Simulation summary

hexagonal AlTi2C [P6_3/mmc], vacancy-mediated Pd diffusion, occupying the Al lattice site, associated with a missing Al atom by RPBE on r2SCAN geometries (remark: not checked against measurements; activation energies built on it missed their lab check) -> migration barrier (within the (001) plane) 0.85 eV, top of the highest hop in which the guest moves (above the lowest guest-vacancy pair) 0.19 eV
product-side complex on the gas-phase ligand-exchange pathway from MoOCl4 + Ga(CH3)3 to MoO(CH3)Cl3 + Ga(CH3)2Cl, spin singlet by PW6B95-D3(BJ)//ωB97X-D3(BJ) (remark: not checked against measurements) -> enthalpy at 298 K relative to the separated reactants -129.1 kJ/mol
excess Ir atom in non-crystalline Zn2SiO4, charge state q = +3, electron chemical potential at midgap, average over the cells' most stable sites by HSE06 on r2SCAN geometries (remark: not checked against measurements; a learned potential made the glass) -> solution energy (against a free Ir atom) -4.61 eV
tetragonal Zr2Si [I4/mcm], Si randomly substituted for Zr, Zr-site fraction 9%, overall site fraction 6.2/100 by r2SCAN on PBEsol geometries -> density of states at the Fermi level 0.46 states/(eV atom)
wurtzite GaN, H(i)–F(N) pair, total spin moment of 0 μB in the +3 charge state and 1 μB in the +2 charge state by r2SCAN (remark: one charge is never the lowest (negative U); the pair isn't bound at some charges) -> mass-weighted displacement ΔQ between the charge states (+3/+2) 3.33 amu^½ Å, largest displacement of an atom between the charge states (+3/+2) 0.63 Å
monoclinic ZrO2, Ti(Zr)–Mg(Zr) pair, charge 0, atom: Mg with 7 O at 2.02 to 2.38 Å, part of the defect by PBEsol ΔSCF on r2SCAN geometries (remark: such values missed their lab check, which had only other elements; the frozen core may make Mg's shifts 10 to 20% too large) -> core-level Mg 2p binding-energy shift (relative to Mg on Zr's site at charge -2) 0.61 eV
tetragonal ordered Mg0.5Zn0.5Se [P-4m2], point defect Cl(i), ordered phase of the alloy, optimal growth conditions for incorporation, Cl chemical potential -1.9 eV relative to its elemental reference by r2SCAN+rVV10 with HSE06 band edges (remark: a lower state may be missing; the guest may have taken a host atom's site; not checked against measurements) -> formation energy with Fermi level at valence band top (charge +1) 1.01 eV
bare TiN(100), C atom (in C4H10Al; bonded to 3 H and C; one of 2 alike) of the adsorbed product of the step AlEt3 → AlEt2* + Et*, coverage 0.86 per nm² by r2SCAN ΔSCF on r2SCAN+rVV10 geometries (remark: not checked against measurements; the product may have lower forms) -> initial-state part of the C 1s shift (relative to C bonded to 3 H and C in gaseous AlEt3, after adding the adsorbate-free surface's work function) -0.36 eV
β-Si3N4 (0001) surface without adsorbates, C atom (bonded to 3 H and N; C-N 1.50 Å; one of 3 alike) of intact adsorbed Hf(NEtMe)4, 0.67 nm⁻² coverage by PBEsol ΔSCF on r2SCAN+rVV10 geometries (remark: not checked against measurements; the surface is metastable, as it has a lower form; partly dissociated, with a bond stretched by over 18%) -> core-level C 1s binding-energy shift (relative to C bonded to 3 H and N in gaseous Hf(NEtMe)4, a mean over 4 such atoms) 0.35 eV
the gas-phase dissociation ScCl3(py) → ScCl2(py) + Cl, py: pyridine by ωB97M-V//ωB97X-D3(BJ) (remark: not checked against measurements) -> bond dissociation energy at 0 K 5.20 eV
the reaction Si3H8* → SiH3SiHSiH3* + H* on Si-terminated tetragonal MoSi2(112) precovered with 4.0 N(CH3)2 per nm², 1.24 nm² cell by rev-vdW-DF2 (remark: not checked against measurements) -> reaction energy (each species adsorbed separately) -0.08 eV
amorphous In-Ga oxide (In:Ga = 1:1), O atom (bonded to 2 In and 1 Ga; 2.53 Å from the defect) at interstitial H (charge +1; as a hydroxyl; nearest metals In at 2.5 Å, Ga at 2.7 Å, In at 2.7 Å, In at 2.8 Å and Ga at 2.9 Å) by LAK on r2SCAN geometries (remark: such values missed their lab check; a learned potential made the glass) -> quadrupole coupling C_Q of ¹⁷O 5.13 MHz
amorphous SiO2 with 4.1 OH/nm², band of the wag of CH2 bonded to C and N (one mode per cell) at the reacting site after the step (O)2Hf(NEtMe)2* + H2O → (O)2Hf(NEtMe)(OH)* + HNEtMe (earlier: Hf(NEtMe)4 binds at O-H and loses NEtMe as HNEtMe, then the grafted group loses NEtMe as HNEtMe to another O-H), simulation cell of 1.5 nm² by rev-vdW-DF2 (remark: not checked against measurements; one small patch, and a learned potential made the glass; the product may have lower forms) -> infrared intensity (per cell, field normal to the surface) 0.1 km/mol
N dangling bond (backed by two Si) with added CH3 near the interface of nitrided SiO2 on Si(001), 2.0 Å from interface 2 on the amorphous SiO2 side by HSE06 (remark: one site in one model; shallow levels aren't counted; a lower structure may be missing) -> stable charge across the gap of Si 0.00 e
HCO on EtCp-precovered Rh(211) (1.7 EtCp/nm²), A = 1.78 nm² by rev-vdW-DF2 -> shortest bond from adsorbate C to surface Rh 1.91 Å, shortest bond from adsorbate O to surface Rh 2.13 Å, C-H bond length within the adsorbate 1.12 Å, C-O bond length within the adsorbate 1.26 Å
Si52N56H16 model of Si-rich a-SiN:H with 13% hydrogen content, one NH3 molecule by r2SCAN+rVV10 (remark: not checked against measurements; the glass is a bond-switching model; for the intact gas, which may also react with the glass) -> solution energy at the lowest site (from the free gas, negative if bound, median over 5 cells) -0.59 eV, solution energy at the lowest site with zero-point energy (from the free gas, negative if bound, median over 5 cells) -0.42 eV